Calculated properties

Crystal & Space group & Case & Method & Lowest zone-center optical phonon frequency (negative if imaginary) [1/cm] \\
\hline
InB4NAs4 & R3m & +1.2% biaxial strain in the (10-10) plane & PBEsol & 64.11 \\